α-cristobalite SiO₂(101) with a single-silanol density of 4.9 nm⁻², band of the bend of OH bonded to Hf and Si (one mode per cell) at the reacting site before the step O-HfCl2(OH)* + H2O → O-HfCl(OH)2* + HCl (earlier: HfCl4 binds at O-H and loses Cl as HCl, then H2O replaces the grafted group's Cl with OH, releasing HCl), 1.6 nm² per periodic cell; r2SCAN+rVV10 (remark: not checked against measurements); IR band intensity per simulation cell (electric field along the surface normal): 270 km/mol
dimerized Si(100) slab (2×1 reconstruction, one terminal H per dimer atom), band of the antisymmetric deformation of CH3 bonded to C (2 modes per cell) at the reacting site after the step Si-H* + Si(nPr)(OMe)3 → Si-Si(nPr)(OMe)2* + MeOH, 1.2 nm² per periodic cell; r2SCAN+rVV10 (remark: not checked against measurements; the product may have lower forms); IR band intensity per simulation cell (electric field along the surface normal): 3.3 km/mol